Relaxed structures from a DFT study of the etch step *TaO + *F → TaOF(g) (the Ta is an adatom, and takes F from the terrace) on Ta(110) with 7.3 F per nm² on its terrace

They can include metastable forms and reference structures, such as a clean host or a free molecule. Learned potentials proposed many of the starting structures, and made any amorphous part.

A slab (F9OTa65), relaxed in r2SCAN+rVV10 with the first 32 atoms held:
75
Lattice="11.4097 0 0 -3.8032 10.7572 0 0 0 22.5" pbc="T T F"
Ta 0.951 1.345 6
Ta 3.803 1.345 6
Ta 6.656 1.345 6
Ta 9.508 1.345 6
Ta 0 4.034 6
Ta 2.852 4.034 6
Ta 5.705 4.034 6
Ta 8.557 4.034 6
Ta -0.951 6.723 6
Ta 1.902 6.723 6
Ta 4.754 6.723 6
Ta 7.606 6.723 6
Ta -1.902 9.412 6
Ta 0.951 9.412 6
Ta 3.803 9.412 6
Ta 6.656 9.412 6
Ta 0 0 8.329
Ta 2.852 0 8.329
Ta 5.705 0 8.329
Ta 8.557 0 8.329
Ta -0.951 2.689 8.329
Ta 1.902 2.689 8.329
Ta 4.754 2.689 8.329
Ta 7.606 2.689 8.329
Ta -1.902 5.379 8.329
Ta 0.951 5.379 8.329
Ta 3.803 5.379 8.329
Ta 6.656 5.379 8.329
Ta -2.852 8.068 8.329
Ta 0 8.068 8.329
Ta 2.852 8.068 8.329
Ta 5.705 8.068 8.329
Ta 2.808 3.977 10.572
Ta 8.547 4.081 10.622
Ta 1.878 6.689 10.641
Ta 4.746 6.773 10.598
Ta 7.6 6.771 10.63
Ta 0.947 9.387 10.614
Ta 6.64 9.469 10.617
Ta 3.806 1.314 10.658
Ta 6.649 1.344 10.727
Ta 0.934 1.358 10.667
Ta 9.495 1.392 10.651
Ta 5.712 4.015 10.652
Ta -0.023 4.054 10.652
Ta -0.977 6.743 10.671
Ta -1.914 9.425 10.652
Ta 3.798 9.415 10.705
Ta 3.745 5.184 12.71
Ta 11.369 0.031 12.936
Ta 1.882 2.701 12.947
Ta 6.617 5.544 12.89
Ta 0.02 8.106 12.929
Ta 8.516 8.142 12.943
Ta 5.713 8.19 12.946
Ta 1.877 10.553 12.908
Ta -0.893 10.717 12.939
Ta 8.607 0.12 12.962
Ta 4.727 2.605 12.982
Ta 10.415 2.763 12.956
Ta 7.548 2.896 12.959
Ta 0.961 5.315 12.959
Ta 9.424 5.461 12.951
Ta 2.887 7.866 13.013
F 0.385 1.745 14.32
F 8.911 1.897 14.346
F -1.47 7.195 14.301
F -2.433 9.895 14.333
F 3.141 1.629 14.362
F -0.623 4.522 14.359
F 1.189 7.001 14.368
F 3.312 10.549 14.423
F 6.18 2.322 14.484
O 4.371 7.923 14.554
Ta 4.79 6.105 14.851

A slab (F9OTa65), relaxed in r2SCAN+rVV10 with the first 32 atoms held:
75
Lattice="11.4097 0 0 -3.8032 10.7572 0 0 0 22.5" pbc="T T F"
Ta 0.951 1.345 6
Ta 3.803 1.345 6
Ta 6.656 1.345 6
Ta 9.508 1.345 6
Ta 0 4.034 6
Ta 2.852 4.034 6
Ta 5.705 4.034 6
Ta 8.557 4.034 6
Ta -0.951 6.723 6
Ta 1.902 6.723 6
Ta 4.754 6.723 6
Ta 7.606 6.723 6
Ta -1.902 9.412 6
Ta 0.951 9.412 6
Ta 3.803 9.412 6
Ta 6.656 9.412 6
Ta 0 0 8.329
Ta 2.852 0 8.329
Ta 5.705 0 8.329
Ta 8.557 0 8.329
Ta -0.951 2.689 8.329
Ta 1.902 2.689 8.329
Ta 4.754 2.689 8.329
Ta 7.606 2.689 8.329
Ta -1.902 5.379 8.329
Ta 0.951 5.379 8.329
Ta 3.803 5.379 8.329
Ta 6.656 5.379 8.329
Ta -2.852 8.068 8.329
Ta 0 8.068 8.329
Ta 2.852 8.068 8.329
Ta 5.705 8.068 8.329
Ta 3.798 1.318 10.644
Ta -0.013 4.043 10.649
Ta 2.828 3.995 10.601
Ta 8.548 4.082 10.625
Ta 4.735 6.69 10.6
Ta 7.615 6.76 10.606
Ta 0.936 9.385 10.596
Ta 6.657 9.492 10.58
Ta 0.927 1.356 10.667
Ta 6.638 1.37 10.717
Ta 9.485 1.385 10.669
Ta 5.707 4.026 10.698
Ta -0.954 6.729 10.673
Ta 1.906 6.684 10.671
Ta -1.909 9.419 10.653
Ta 3.781 9.424 10.691
Ta 5.762 8.237 12.727
Ta 11.37 0.025 12.942
Ta 1.886 2.693 12.942
Ta 7.581 2.889 12.943
Ta 3.789 5.238 12.89
Ta 0.997 5.286 12.945
Ta 9.44 5.443 12.947
Ta -2.862 8.124 12.944
Ta 0.002 8.112 12.91
Ta 1.87 10.573 12.871
Ta -0.899 10.715 12.937
Ta 8.568 0.088 13.01
Ta 4.73 2.533 12.983
Ta 10.425 2.754 12.958
Ta 6.653 5.55 12.956
Ta 2.884 7.843 13.015
F 0.391 1.732 14.325
F 1.178 7.008 14.321
F -1.453 7.163 14.306
F -2.438 9.892 14.333
F 3.132 1.643 14.379
F 8.92 1.904 14.36
F -0.603 4.513 14.351
F 6.159 2.628 14.497
O 5.195 5.359 14.468
F 3.198 10.747 14.454
Ta 4.904 7.199 14.846

A slab (F9OTa65), relaxed in r2SCAN+rVV10 with the first 32 atoms held:
75
Lattice="11.4097 0 0 -3.8032 10.7572 0 0 0 22.5" pbc="T T F"
Ta 0.951 1.345 6
Ta 3.803 1.345 6
Ta 6.656 1.345 6
Ta 9.508 1.345 6
Ta 0 4.034 6
Ta 2.852 4.034 6
Ta 5.705 4.034 6
Ta 8.557 4.034 6
Ta -0.951 6.723 6
Ta 1.902 6.723 6
Ta 4.754 6.723 6
Ta 7.606 6.723 6
Ta -1.902 9.412 6
Ta 0.951 9.412 6
Ta 3.803 9.412 6
Ta 6.656 9.412 6
Ta 0 0 8.329
Ta 2.852 0 8.329
Ta 5.705 0 8.329
Ta 8.557 0 8.329
Ta -0.951 2.689 8.329
Ta 1.902 2.689 8.329
Ta 4.754 2.689 8.329
Ta 7.606 2.689 8.329
Ta -1.902 5.379 8.329
Ta 0.951 5.379 8.329
Ta 3.803 5.379 8.329
Ta 6.656 5.379 8.329
Ta -2.852 8.068 8.329
Ta 0 8.068 8.329
Ta 2.852 8.068 8.329
Ta 5.705 8.068 8.329
Ta 2.817 4.034 10.621
Ta 5.679 4.026 10.633
Ta 8.528 4.045 10.638
Ta 4.704 6.709 10.602
Ta 7.612 6.731 10.626
Ta 0.944 9.411 10.637
Ta 6.67 9.481 10.573
Ta 3.793 1.348 10.652
Ta 0.931 1.364 10.667
Ta 6.627 1.365 10.673
Ta 9.476 1.368 10.665
Ta -0.031 4.04 10.651
Ta -0.955 6.732 10.685
Ta 1.905 6.724 10.69
Ta -1.889 9.421 10.65
Ta 3.792 9.43 10.67
Ta 5.819 8.2 12.686
Ta 11.367 0.028 12.931
Ta 1.869 2.726 12.931
Ta 4.687 2.703 12.933
Ta 0.949 5.306 12.94
Ta 6.583 5.398 12.895
Ta 9.377 5.428 12.945
Ta -2.856 8.138 12.934
Ta 0.029 8.106 12.933
Ta -0.884 10.711 12.922
Ta 1.871 10.717 12.923
Ta 8.592 0.012 12.973
Ta 10.386 2.74 12.958
Ta 7.515 2.753 12.951
Ta 3.768 5.336 12.962
Ta 2.952 8.035 13.047
F 0.386 1.749 14.31
F 3.175 1.679 14.321
F 6.053 1.674 14.294
F -0.656 4.501 14.338
F -1.483 7.146 14.297
F -2.425 9.923 14.323
F 8.855 1.799 14.366
F 1.099 6.949 14.356
F 3.242 9.938 14.38
O 3.632 6.597 14.611
Ta 5.455 6.933 14.857

A slab (F8Ta64), relaxed in r2SCAN+rVV10 with the first 32 atoms held:
72
Lattice="11.4097 0 0 -3.8032 10.7572 0 0 0 22.5" pbc="T T F"
Ta 0.951 1.345 6
Ta 3.803 1.345 6
Ta 6.656 1.345 6
Ta 9.508 1.345 6
Ta 0 4.034 6
Ta 2.852 4.034 6
Ta 5.705 4.034 6
Ta 8.557 4.034 6
Ta -0.951 6.723 6
Ta 1.902 6.723 6
Ta 4.754 6.723 6
Ta 7.606 6.723 6
Ta -1.902 9.412 6
Ta 0.951 9.412 6
Ta 3.803 9.412 6
Ta 6.656 9.412 6
Ta 0 0 8.329
Ta 2.852 0 8.329
Ta 5.705 0 8.329
Ta 8.557 0 8.329
Ta -0.951 2.689 8.329
Ta 1.902 2.689 8.329
Ta 4.754 2.689 8.329
Ta 7.606 2.689 8.329
Ta -1.902 5.379 8.329
Ta 0.951 5.379 8.329
Ta 3.803 5.379 8.329
Ta 6.656 5.379 8.329
Ta -2.852 8.068 8.329
Ta 0 8.068 8.329
Ta 2.852 8.068 8.329
Ta 5.705 8.068 8.329
Ta 2.818 4.048 10.636
Ta 5.675 4.048 10.637
Ta 8.52 4.053 10.636
Ta -0.98 6.737 10.649
Ta 4.75 6.729 10.637
Ta 7.597 6.735 10.644
Ta 0.939 9.415 10.628
Ta 6.652 9.429 10.633
Ta 0.924 1.367 10.674
Ta 3.787 1.359 10.66
Ta 6.635 1.365 10.674
Ta 9.487 1.359 10.663
Ta -0.028 4.046 10.66
Ta 1.905 6.716 10.655
Ta -1.91 9.425 10.656
Ta 3.816 9.408 10.662
Ta -0.018 8.105 12.837
Ta 5.763 8.061 12.845
Ta 11.373 0.035 12.926
Ta 4.655 2.726 12.929
Ta 10.365 2.735 12.944
Ta 1.845 2.753 12.932
Ta 7.469 2.781 12.934
Ta 0.94 5.347 12.939
Ta 3.787 5.358 12.856
Ta 6.598 5.401 12.871
Ta 9.349 5.467 12.871
Ta 2.924 8.029 12.931
Ta -2.847 8.121 12.942
Ta -0.883 10.716 12.918
Ta 1.883 10.745 12.892
Ta 4.84 10.714 12.927
F 3.154 1.694 14.308
F 6.027 1.655 14.274
F 0.372 1.763 14.306
F 8.79 1.755 14.307
F -0.684 4.546 14.293
F 1.288 7.186 14.283
F -2.438 9.924 14.323
F 3.227 9.857 14.307

A slab (F9OTa65), relaxed in r2SCAN+rVV10 with the first 32 atoms held:
75
Lattice="11.4097 0 0 -3.8032 10.7572 0 0 0 22.5" pbc="T T F"
Ta 0.951 1.345 6
Ta 3.803 1.345 6
Ta 6.656 1.345 6
Ta 9.508 1.345 6
Ta 0 4.034 6
Ta 2.852 4.034 6
Ta 5.705 4.034 6
Ta 8.557 4.034 6
Ta -0.951 6.723 6
Ta 1.902 6.723 6
Ta 4.754 6.723 6
Ta 7.606 6.723 6
Ta -1.902 9.412 6
Ta 0.951 9.412 6
Ta 3.803 9.412 6
Ta 6.656 9.412 6
Ta 0 0 8.329
Ta 2.852 0 8.329
Ta 5.705 0 8.329
Ta 8.557 0 8.329
Ta -0.951 2.689 8.329
Ta 1.902 2.689 8.329
Ta 4.754 2.689 8.329
Ta 7.606 2.689 8.329
Ta -1.902 5.379 8.329
Ta 0.951 5.379 8.329
Ta 3.803 5.379 8.329
Ta 6.656 5.379 8.329
Ta -2.852 8.068 8.329
Ta 0 8.068 8.329
Ta 2.852 8.068 8.329
Ta 5.705 8.068 8.329
Ta 0.01 3.971 10.586
Ta 5.72 4.05 10.616
Ta -0.955 6.691 10.639
Ta 1.898 6.713 10.607
Ta -1.897 9.387 10.619
Ta 3.834 9.449 10.598
Ta 6.667 9.396 10.63
Ta 0.968 1.304 10.665
Ta 3.824 1.346 10.727
Ta 9.525 1.328 10.669
Ta 6.667 1.361 10.662
Ta 2.869 4.028 10.685
Ta 8.568 4.025 10.667
Ta 4.763 6.744 10.662
Ta 7.614 6.711 10.665
Ta 0.943 9.449 10.656
Ta 0.96 5.199 12.804
Ta 2.867 8.203 12.785
Ta -0.898 2.687 12.922
Ta 4.811 2.856 12.923
Ta 6.631 5.334 12.93
Ta -0.014 7.973 12.877
Ta -2.846 8.053 12.904
Ta 5.706 8.128 12.942
Ta -3.761 10.674 12.942
Ta 5.745 0.077 12.998
Ta 1.91 2.61 12.986
Ta 7.574 2.724 12.957
Ta -1.867 5.324 12.965
Ta 3.718 5.514 12.969
Ta -0.922 10.591 12.961
Ta 4.824 10.72 12.963
F 1.494 0.86 14.331
F 10.115 1.025 14.298
F 8.161 6.333 14.302
O 0.106 6.437 14.337
F 5.49 6.477 14.327
F 7.327 1.042 14.362
F 9.141 3.563 14.352
F 4.284 0.297 14.488
F 3.422 2.806 14.466
Ta 1.911 6.92 14.924
F 2.9 7.166 16.503

A slab (F9OTa65), relaxed in r2SCAN+rVV10 with the first 32 atoms held:
75
Lattice="11.4097 0 0 -3.8032 10.7572 0 0 0 22.5" pbc="T T F"
Ta 0.951 1.345 6
Ta 3.803 1.345 6
Ta 6.656 1.345 6
Ta 9.508 1.345 6
Ta 0 4.034 6
Ta 2.852 4.034 6
Ta 5.705 4.034 6
Ta 8.557 4.034 6
Ta -0.951 6.723 6
Ta 1.902 6.723 6
Ta 4.754 6.723 6
Ta 7.606 6.723 6
Ta -1.902 9.412 6
Ta 0.951 9.412 6
Ta 3.803 9.412 6
Ta 6.656 9.412 6
Ta 0 0 8.329
Ta 2.852 0 8.329
Ta 5.705 0 8.329
Ta 8.557 0 8.329
Ta -0.951 2.689 8.329
Ta 1.902 2.689 8.329
Ta 4.754 2.689 8.329
Ta 7.606 2.689 8.329
Ta -1.902 5.379 8.329
Ta 0.951 5.379 8.329
Ta 3.803 5.379 8.329
Ta 6.656 5.379 8.329
Ta -2.852 8.068 8.329
Ta 0 8.068 8.329
Ta 2.852 8.068 8.329
Ta 5.705 8.068 8.329
Ta -0.001 3.985 10.615
Ta 5.714 4.056 10.612
Ta -0.951 6.677 10.633
Ta 1.899 6.689 10.631
Ta 7.636 6.702 10.644
Ta 4.775 6.753 10.638
Ta -1.89 9.366 10.616
Ta 3.847 9.462 10.576
Ta 0.961 1.307 10.651
Ta 3.811 1.346 10.719
Ta 9.52 1.33 10.667
Ta 6.653 1.371 10.657
Ta 2.853 4.038 10.709
Ta 8.563 4.025 10.651
Ta 0.949 9.43 10.668
Ta 6.678 9.393 10.651
Ta 2.95 8.278 12.722
Ta -0.933 2.658 12.934
Ta 7.546 2.725 12.934
Ta 4.769 2.866 12.891
Ta 0.918 5.258 12.949
Ta 6.666 5.343 12.872
Ta 9.493 5.347 12.947
Ta 0.035 7.898 12.907
Ta -2.765 8.001 12.881
Ta -0.893 10.566 12.941
Ta -3.762 10.702 12.949
Ta 5.739 0.096 12.999
Ta 1.84 2.578 12.963
Ta 3.768 5.572 13.01
Ta 5.753 8.091 12.978
Ta 4.776 10.726 12.951
F 1.551 0.801 14.332
F 10.073 0.935 14.325
F 9.085 3.55 14.33
F 7.319 8.955 14.343
F 7.331 1.057 14.358
F 3.356 2.849 14.413
F 5.502 6.371 14.358
F 4.274 0.264 14.489
O 2.312 5.464 14.532
Ta 1.913 7.287 14.946
F 1.669 8.332 16.494

A slab (F9OTa65), relaxed in r2SCAN+rVV10 with the first 32 atoms held:
75
Lattice="11.4097 0 0 -3.8032 10.7572 0 0 0 22.5" pbc="T T F"
Ta 0.951 1.345 6
Ta 3.803 1.345 6
Ta 6.656 1.345 6
Ta 9.508 1.345 6
Ta 0 4.034 6
Ta 2.852 4.034 6
Ta 5.705 4.034 6
Ta 8.557 4.034 6
Ta -0.951 6.723 6
Ta 1.902 6.723 6
Ta 4.754 6.723 6
Ta 7.606 6.723 6
Ta -1.902 9.412 6
Ta 0.951 9.412 6
Ta 3.803 9.412 6
Ta 6.656 9.412 6
Ta 0 0 8.329
Ta 2.852 0 8.329
Ta 5.705 0 8.329
Ta 8.557 0 8.329
Ta -0.951 2.689 8.329
Ta 1.902 2.689 8.329
Ta 4.754 2.689 8.329
Ta 7.606 2.689 8.329
Ta -1.902 5.379 8.329
Ta 0.951 5.379 8.329
Ta 3.803 5.379 8.329
Ta 6.656 5.379 8.329
Ta -2.852 8.068 8.329
Ta 0 8.068 8.329
Ta 2.852 8.068 8.329
Ta 5.705 8.068 8.329
Ta -0.01 3.996 10.598
Ta 5.714 4.02 10.639
Ta 1.89 6.697 10.619
Ta 7.637 6.714 10.646
Ta -1.871 9.403 10.644
Ta 0.961 9.424 10.631
Ta 3.859 9.428 10.588
Ta 0.974 1.333 10.659
Ta 3.821 1.336 10.673
Ta 6.664 1.343 10.656
Ta 9.53 1.327 10.677
Ta 2.844 4.036 10.685
Ta 8.554 4.036 10.664
Ta -0.95 6.716 10.671
Ta 4.755 6.713 10.666
Ta 6.682 9.393 10.669
Ta 2.926 8.191 12.73
Ta 0.892 5.29 12.848
Ta 6.665 5.349 12.848
Ta 5.771 0.013 12.949
Ta -0.901 2.663 12.924
Ta 4.799 2.667 12.91
Ta 7.54 2.736 12.92
Ta -2.77 8.046 12.868
Ta 0.033 8.067 12.947
Ta -0.864 10.704 12.947
Ta 4.796 10.705 12.933
Ta 1.853 2.7 12.962
Ta 9.427 5.347 12.957
Ta 3.662 5.411 13.041
Ta 5.719 8.057 12.987
Ta -3.73 10.738 12.953
F 10.069 0.94 14.314
F 4.371 0.991 14.321
F 7.315 1.006 14.316
F 3.474 3.517 14.336
F 9.131 3.545 14.324
F 5.491 6.283 14.341
F 7.323 8.973 14.332
F 1.603 0.91 14.352
O 0.307 6.563 14.433
Ta 2.106 7.039 14.936
F 3.113 7.282 16.51
